With rev-vdW-DF2, we obtain for BaTl2Se4 (Cccm) a shear sound speed (polycrystalline) of 1.444 km/s and a Debye temperature from elastic wave velocities of 149.1 K. With hybrid DFT (HSE06), we obtain for KNa2AuS2 (Pnnm) a shear sound speed (polycrystalline) of 1.462 km/s and a Debye temperature from elastic wave velocities of 159.3 K. Calculations on ordered Ge0.1Si0.9 (I-4) with GFN1-xTB (tight binding) yield a shear sound speed (polycrystalline) of 4.324 km/s and a Debye temperature from elastic wave velocities of 509.4 K. Calculations on K3TaS2Se2 (Fmm2) with DFT-PBEsol yield a shear sound speed (polycrystalline) of 1.377 km/s and a Debye temperature from elastic wave velocities of 147.6 K. With PET-MAD-S 1.6 (machine-learned potential), we obtain for Ba3SrCa4Sn4 (Pm) a shear sound speed (polycrystalline) of 2.045 km/s and a Debye temperature from elastic wave velocities of 202.5 K. With PET-OMAD-S (machine-learned potential), we obtain for BaCd2C3N6 (C2/m) a shear sound speed (polycrystalline) of 2.149 km/s and a Debye temperature from elastic wave velocities of 293.9 K. With PET-OMAD-S (machine-learned potential), we obtain for BeAg2I2Br2 (Fmm2) a shear sound speed (polycrystalline) of 1.093 km/s and a Debye temperature from elastic wave velocities of 116.9 K. With DFT-PBEsol, we obtain for Sc2WN4 (Fddd) a shear sound speed (polycrystalline) of 3.058 km/s and a Debye temperature from elastic wave velocities of 437.8 K. With hybrid DFT (HSE06), we obtain for Sn3Si6C (Imm2) a shear sound speed (polycrystalline) of 3.548 km/s and a Debye temperature from elastic wave velocities of 420.5 K. Calculations on K2MgZnAu2Se4 (C222) with DFT-PBEsol yield a shear sound speed (polycrystalline) of 0.915 km/s and a Debye temperature from elastic wave velocities of 104.1 K. Calculations on Ta2Ru6Al3Zn (I4mm) with DFT-PBEsol yield a shear sound speed (polycrystalline) of 3.253 km/s and a Debye temperature from elastic wave velocities of 447.9 K. With SevenNet-0 (machine-learned potential), we obtain for Co4NiPtGa6 (I4/mmm) (remark: doubtful: it relaxed to a cell whose proportions differ from the given one's by over 8%) a shear sound speed (polycrystalline) of 1.956 km/s and a Debye temperature from elastic wave velocities of 282.7 K.